With ωB97M(2)//PBE0-D3(BJ), we obtain for the gas-phase reaction GeEt4 + H2O → GeEt3(OH) + C2H6 (remark: not checked against measurements; the barrier from the reactants' complex may be much higher) a ΔH‡ (298 K), one step, relative to separated reactants of 214.0 kJ/mol.
With r2SCAN-D4//ωB97X-D3(BJ), we obtain for the vapor-phase conversion of SiH2Cl2 and AlI3 into SiH2ClI and AlClI2 by exchange of ligands (remark: not checked against measurements) a H(TS) − H(separated reactants) at 298 K on the singlet (S = 0) surface of 41.0 kJ/mol.
With ωB97M-V//PBE0-D3(BJ), we obtain for the gas-phase reaction Ta(NEt2)5 + H2O → Ta(NEt2)4(OH) + HNEt2 (remark: not checked against measurements; the reactants first form a complex; the barrier from the reactants' complex may be much higher) a ΔH‡ (298 K), one step, relative to separated reactants of -0.2 kJ/mol, a single-step activation free energy from separated reactants at 298 K and 1 bar of 52 kJ/mol, a single-step activation free energy from separated reactants at 500 K and 1 bar of 87 kJ/mol and a single-step activation free energy from separated reactants at 700 K and 1 bar of 121 kJ/mol.
With PW6B95-D3(BJ)//ωB97X-D3(BJ), we obtain for the gas-phase reaction MoO2Br2 + HI → MoO2BrI + HBr (remark: the same calculation in ωB97M-V missed its lab check on activation energies) a H(TS) − H(separated reactants) at 298 K on the singlet (S = 0) surface of 50.5 kJ/mol.
Calculations on the gas-phase reaction P(OiPr)3 → P(OH)(OiPr)2 + propene with r2SCAN-D4//PBE0-D3(BJ) (remark: not checked against measurements) yield a one-step activation enthalpy at 298 K of 212.6 kJ/mol.
Calculations on the gas-phase reaction CH3NC(CH3)NCH2 → CH3NCCH2 + CH2NH with rev-vdW-DF2//PBE0-D3(BJ) (remark: the same calculation in ωB97M-V missed its lab check on main-group barriers) yield a ΔH‡(298 K), single step of 260.9 kJ/mol.
Calculations on the vapor-phase conversion of MoO2Br2 and Si2H6 into MoH(O)2Br and SiH3SiH2Br by exchange of ligands with r2SCAN-D4//ωB97X-D3(BJ) (remark: not checked against measurements) yield a H(TS) − H(separated reactants) at 298 K on the singlet (S = 0) surface of 108.6 kJ/mol.
With CCSD(T)//ωB97X-D3(BJ), we obtain for the gas-phase reaction NbCl5 + CH3OH → Nb(CH3O)Cl4 + HCl (remark: the same calculation in ωB97M-V missed its lab check on activation energies; its basis overbinds saddles with such heavy atoms, so the barrier is probably too low) a H(TS) − H(separated reactants) at 298 K on the singlet (S = 0) surface of -6.7 kJ/mol.
Calculations on the abstraction reaction SiHCl3 + CH3 → SiCl3 + CH4 in the gas phase with r2SCAN-D4//ωB97X-D3(BJ) (remark: the same calculation in ωB97M-V missed its lab check on activation energies) yield an activation enthalpy at 298 K relative to the separated reactants on the doublet surface of 10.4 kJ/mol.
With ωB97M-V//PBE0-D3(BJ), we obtain for the gas-phase reaction GeF4 + NH3 → GeF3(NH2) + HF (remark: not checked against measurements; the barrier from the reactants' complex may be much higher) a ΔH‡ (298 K), one step, relative to separated reactants of 35.9 kJ/mol, a single-step activation free energy from separated reactants at 298 K and 1 bar of 77 kJ/mol, a single-step activation free energy from separated reactants at 500 K and 1 bar of 106 kJ/mol and a single-step activation free energy from separated reactants at 700 K and 1 bar of 134 kJ/mol.
With PW6B95-D3(BJ)//ωB97X-D3(BJ), we obtain for the gas-phase reaction HF + SiCl(OSiH3)3 → HCl + SiF(OSiH3)3 (second reactant: a molecular model of a chloride; surface modeled: silica) (remark: not checked against measurements) a H(TS) − H(separated reactants) at 298 K on the singlet (S = 0) surface of 102.5 kJ/mol.
Calculations on the vapor-phase conversion of SiF4 and BH3 into SiHF3 and BH2F by exchange of ligands with PW6B95-D3(BJ)//ωB97X-D3(BJ) (remark: not checked against measurements) yield a H(TS) − H(separated reactants) at 298 K on the singlet (S = 0) surface of 47.0 kJ/mol.
With ωB97M-V//ωB97X-D3(BJ), we obtain for the vapor-phase conversion of NbBr5 and SiH2Cl2 into NbBr4Cl and SiH2BrCl by exchange of ligands (remark: not checked against measurements) a H(TS) − H(separated reactants) at 298 K on the singlet (S = 0) surface of 68.1 kJ/mol.
Calculations on the gas-phase reaction Al(C2H5)2(CH3) → AlH(C2H5)(CH3) + C2H4 with RPBE//PBE0-D3(BJ) (remark: the same calculation in ωB97M-V missed its lab check on main-group barriers) yield a ΔH‡(298 K), single step of 113.5 kJ/mol.
Calculations on the gas-phase reaction SiH2Me2 + NH3 → SiHMe2(NH2) + H2 with r2SCAN-D4//PBE0-D3(BJ) (remark: not checked against measurements; the barrier from the reactants' complex may be much higher) yield a ΔH‡ (298 K), one step, relative to separated reactants of 152.3 kJ/mol.
With CCSD(T)//ωB97X-D3(BJ), we obtain for the gas-phase reaction RuO4 + HOSiH2OSiH2OH → RuO3(OSiH2OSiH2OH)(OH) (path: proton relay through the neighboring OH; second reactant: a molecular model of a pair of neighbouring silanols; surface modeled: silica) (remark: not checked against measurements; the direct proton transfer may be lower) a H(TS) − H(separated reactants) at 298 K on the singlet (S = 0) surface of 120.0 kJ/mol.
With ωB97M(2)//PBE0-D3(BJ), we obtain for the gas-phase reaction Mg(NiPr2)2 → MgH(NiPr2) + iPrN=CMe2 (remark: not checked against measurements; the saddle lies below the separated products) a one-step activation enthalpy at 298 K of 121.5 kJ/mol.
Calculations on the gas-phase reaction HfEt4 + NH3 → HfEt3(NH2) + C2H6 with ωB97M(2)//PBE0-D3(BJ) (remark: not checked against measurements; the barrier from the reactants' complex may be much higher) yield a ΔH‡ (298 K), one step, relative to separated reactants of 22.1 kJ/mol.
Calculations on the gas-phase reaction Hf(NMe2)3(NEtMe) → HfH(NMe2)3 + MeN=CHMe with CCSD(T)//PBE0-D3(BJ) (remark: not checked against measurements; the saddle lies below the separated products) yield a one-step activation enthalpy at 298 K of 163.3 kJ/mol.
Calculations on the gas-phase reaction Cu(Me-amd) → CuH + CH3NC(CH3)NCH2 (Me-amd: N,N'-dimethylacetamidinate) with RPBE//PBE0-D3(BJ) (remark: the same calculation in ωB97M-V missed its lab check on main-group barriers; the saddle lies below the separated products) yield a ΔH‡(298 K), single step of 29.6 kJ/mol.
Calculations on the gas-phase reaction BH2Me → BH + CH4 with CCSD(T)//PBE0-D3(BJ) (remark: not checked against measurements) yield a one-step activation enthalpy at 298 K of 386.7 kJ/mol.
With PW6B95-D3(BJ)//ωB97X-D3(BJ), we obtain for the gas-phase reaction between WO2Cl2 and Si2H6 yielding the addition product W(SiH3O)2Cl2 (remark: not checked against measurements; spin-contaminated; strong spin-orbit coupling is left out) a H(TS) − H(separated reactants) at 298 K on the singlet (S = 0) surface of 179.3 kJ/mol.
Calculations on the gas-phase reaction HfCpCl3 + SiH(OSiH3)3 → HfHCl3 + Si(OSiH3)3(cyclo[CHCHCHCHCH]) (second reactant: a molecular model of a hydride; surface modeled: silica) with PW6B95-D3(BJ)//ωB97X-D3(BJ) (remark: not checked against measurements; the saddle lies below the separated products; another of the model's groups binds in the highest saddle, which may lie too low) yield a H(TS) − H(separated reactants) at 298 K on the singlet (S = 0) surface of 122.3 kJ/mol.
Calculations on the gas-phase reaction MoCl5 + Si(OCH3)(OSiH3)3 → Mo(OSi(OSiH3)3)Cl4 + CH3Cl (second reactant: a molecular model of a methoxy group; surface modeled: silica) with r2SCAN-D4//ωB97X-D3(BJ) (remark: not checked against measurements) yield an activation enthalpy at 298 K relative to the separated reactants on the doublet surface of 130.1 kJ/mol.
With PBE0-D3(BJ)//ωB97M-V, we obtain for the gas-phase reaction BiH2(vinyl) → BiH3 + C2H2 (remark: not checked against measurements; a lower saddle may have been missed) a one-step activation enthalpy at 298 K of 274.3 kJ/mol.
With optB88-vdW//PBE0-D3(BJ), we obtain for the gas-phase reaction RuO3 → RuO + O2 (remark: the same calculation in ωB97M-V missed its lab check on main-group barriers; the saddle lies below the separated products; the products need a change of spin) a ΔH‡(298 K), single step of 314.4 kJ/mol.
With r2SCAN-D4//PBE0-D3(BJ), we obtain for the gas-phase reaction InEt2(hmds) + H2O → InEt2(OH) + SiMe3(NHSiMe3) (hmds: bis(trimethylsilyl)amido) (remark: not checked against measurements; the saddle lies below the separated products; the reactants first form a complex; the barrier from the reactants' complex may be much higher) a ΔH‡ (298 K), one step, relative to separated reactants of -35.2 kJ/mol.
With PBE0-D3(BJ), we obtain for the gas-phase reaction GaH2(hmds) → GaH + SiMe3(NHSiMe3) (hmds: bis(trimethylsilyl)amido) (remark: not checked against measurements) a one-step activation enthalpy at 298 K of 228.7 kJ/mol and an activation entropy ΔS‡ at T = 298 K and p = 1 bar for a single step of 5 J/(mol K).
Calculations on the gas-phase reaction SiF3(NHEt) → SiHF3 + HN=CHMe with r2SCAN-D4//PBE0-D3(BJ) (remark: not checked against measurements) yield a one-step activation enthalpy at 298 K of 286.0 kJ/mol.
Calculations on the gas-phase reaction SiH2Me2 → SiMe2 + H2 with ωB97M-V//PBE0-D3(BJ) (remark: this method missed its lab check) yield a one-step activation enthalpy at 298 K of 273.6 kJ/mol, a ΔG‡ (298 K, 1 bar), one step of 272 kJ/mol, a ΔG‡ (500 K, 1 bar), one step of 271 kJ/mol and a ΔG‡ (700 K, 1 bar), one step of 270 kJ/mol.
With CCSD(T)//PBE0-D3(BJ), we obtain for the gas-phase reaction Ge(NMe2)4 → GeH(NMe2)3 + MeN=CH2 (remark: not checked against measurements) a one-step activation enthalpy at 298 K of 311.2 kJ/mol.
With rev-vdW-DF2//PBE0-D3(BJ), we obtain for the gas-phase reaction Al(CH3CH(CH3)O)(CH3)2 → AlH(CH3)2 + CH3C(CH3)O (remark: the same calculation in ωB97M-V missed its lab check on main-group barriers; the saddle lies below the separated products) a ΔH‡(298 K), single step of 120.2 kJ/mol.